We ran optB88-vdW//r2SCAN+rVV10 on the reaction [C6H6N]* + Hf(MeCp)2Me2 → Me* + [C6H6N]Hf(MeCp)2Me (Hf(MeCp)2Me2 = dimethylbis(methylcyclopentadienyl)hafnium) at a full inhibitor layer of aniline (bound by aniline → C6H6N* + ½ H2; 5.4 per nm²) on Cu (111), bare (1.48 nm² surface unit cell) (remark: not checked against measurements; a surface atom is drawn up, over an unknown barrier) and found that its reaction energy from the separated reactants to the adsorbed products is 0.36 eV. We ran transition-state theory on optB88-vdW//r2SCAN+rVV10 on dicarbonyl(cyclopentadienyl)cobalt adsorbed on a full inhibitor layer of acetylacetone (enol) (bound by Hacac → C5H7O2* + ½ H2; 2.7 per nm²) on bare Co(0001) (1.47 nm² cell) (remark: not checked against measurements; with estimated vibrations) and found that its Arrhenius desorption activation energy of the intact molecule at 250 °C is 0.54 eV, its common logarithm of k_des in s⁻¹ for the molecularly adsorbed species leaving intact at 150 °C is 10.7, its common logarithm of k_des in s⁻¹ for the molecularly adsorbed species leaving intact at 250 °C is 11.9 and its common logarithm of k_des in s⁻¹ for the molecularly adsorbed species leaving intact at 350 °C is 12.8. We ran ωB97M-V//r2SCAN+rVV10 on the reaction Hf(NEtMe)4 → HfC12H32N4(H)* (in which the surface's O-H bond parts, with what it took from the surface in brackets; Hf(NEtMe)4 = tetrakis(ethylmethylamido)hafnium) on non-crystalline HfO2 with 6.7 surface OH groups per square nanometer (1.19 nm² surface unit cell) (remark: not checked against measurements; one patch of a glass that a learned potential made) and found that its reaction energy from the separated reactants to the adsorbed products is -3.07 eV. When the reaction HfCl4 → HfCl3* + Cl* at a full inhibitor layer of phenylphosphonic acid (bound by PhPO3H2 → PC6H6O3* + ½ H2; 2.0 per nm²), less one molecule per cell, on W (110), bare (1.48 nm² surface unit cell) is calculated with r2SCAN+rVV10 (remark: other bonds change too), the d_TS(Hf–Cl), reacting atoms is 3.20 angstrom, the d_TS(Hf–W), reacting atoms is 3.42 angstrom and the d_TS(Cl–W), reacting atoms is 2.51 angstrom. We ran transition-state theory on rev-vdW-DF2//r2SCAN+rVV10 on H2O adsorbed on a full inhibitor layer of butanal (bound by butanal → C4H7O* + ½ H2; 5.6 per nm²) on bare TiN(100) surface (1.78 nm² surface unit cell) (remark: r2SCAN+rVV10 missed its lab check on layers' densities and losses; includes a rearrangement of the surface) and found that its Arrhenius desorption activation energy of the intact molecule at 250 °C is 0.91 eV, its common logarithm of k_des in s⁻¹ for the molecularly adsorbed species leaving intact at 150 °C is 6.2, its common logarithm of k_des in s⁻¹ for the molecularly adsorbed species leaving intact at 250 °C is 8.3, its common logarithm of k_des in s⁻¹ for the molecularly adsorbed species leaving intact at 350 °C is 9.6 and its common logarithm of k_des in s⁻¹ for the molecularly adsorbed species leaving intact at 450 °C is 10.6. We ran optB88-vdW//r2SCAN+rVV10 on the reaction [C4H10O3Si]H* + RuO4 → [C4H10O3Si]ORuO2(OH)* at a full inhibitor layer of butyltrihydroxysilane (bound by Si(nBu)(OH)3 → SiC4H11O3* + ½ H2; 5.1 per nm²) on bare Ru(0001) (1.57 nm² cell) (remark: not checked against measurements; the adsorbed precursor is ionized, so this holds only at about one per cell) and found that its activation barrier from the adsorbed state is 1.48 eV. When the reaction O-[C3H9Si]* + MoCl5 → O-MoCl4* + [C3H9Si]Cl at a full inhibitor layer of (dimethylamino)trimethylsilane (bound by SiMe3(NMe2) + H* → SiC3H9* + C2H7N; 2.5 per nm²) on α-cristobalite SiO2(101) with 4.9 single silanols per nm² (1.63 nm² cell) is calculated with r2SCAN+rVV10 (remark: not checked against measurements), the reaction energy from the separated reactants to the adsorbed products is 0.15 eV and the ΔE, separated reactants → separated products is -0.07 eV. When MoF6 adsorbed on a full inhibitor layer of 3-hexyne (bound by hexyne → C6H9* + ½ H2; 3.3 per nm²), less one molecule per cell, on Mo (110), bare (1.54 nm² surface unit cell) is calculated with optB88-vdW//r2SCAN+rVV10 (remark: not checked against measurements), the molecular E_ads, negative for exothermic adsorption is -3.06 eV. We ran ωB97M-V//r2SCAN+rVV10 on the reaction O-H* + MoO2(acac)2 → O-MoO2(acac)* + Hacac (MoO2(acac)2 = bis(acetylacetonato)dioxomolybdenum) at a full inhibitor layer of acetic acid (bound by AcOH + OH* → C2H3O2* + H2O; 5.4 per nm²), less one molecule per cell, on non-crystalline Al2O3 with 7.2 surface OH groups per square nanometer (1.11 nm² surface unit cell) (remark: not checked against measurements; one patch of a glass that a learned potential made; the inhibitors move aside, over an unknown barrier; the reference layer relaxed to a lower form; the slab has a lower form) and found that its apparent activation energy relative to the separated reactants is 1.09 eV, its activation barrier from the adsorbed state is 2.46 eV, its reaction energy from the separated reactants to the adsorbed products is 0.78 eV and its ΔE, separated reactants → separated products is -0.21 eV. When the reaction N-H* + MoCp2H2 → N-MoH2(C5H5)* + CpH (MoCp2H2 = bis(cyclopentadienyl)dihydridomolybdenum) at a full inhibitor layer of acetic acid (bound by AcOH + NH2* → C2H3O2* + NH3; 4.3 per nm²), less one molecule per cell, on amorphous Si3N4 surface with 4.3 NH2 nm⁻² and 4.3 NH nm⁻² (1.16 nm² surface unit cell) is calculated with optB88-vdW//r2SCAN+rVV10 (remark: not checked against measurements; its edge-sharing tetrahedra may be unusually reactive; one patch of a glass that a learned potential made; the slab has a lower form), the apparent activation energy relative to the separated reactants is 2.43 eV, the activation barrier from the adsorbed state is 3.47 eV, the change in transition-state energy on inhibition, inhibited minus uninhibited, most favourable site on each surface is 1.31 eV, the reaction energy from the separated reactants to the adsorbed products is 1.65 eV and the ΔE, separated reactants → separated products is 2.09 eV.